Simulation summary

Formula; Symmetry; System; Functional; Work function [eV]
(110)-oriented L12 Pd₃V surface; -; top layer VPd, then 2 Pd; DFT-r2SCAN; 4.09
(110)-oriented Al₈Mn₄Pr surface; I4/mmm; top layer 2 Al, then 2 Al and 2 Mn; DFT-r2SCAN; 4.05
(110)-oriented Ir₄Sc₅Si₁₀ surface; P4/mbm; top layer 2 Sc, then 2 Si; DFT-r2SCAN; 3.50
Ba5LaS6; C2/m; (131) surface, ending in S over Ba5LaS4; r2SCAN+rVV10; 1.72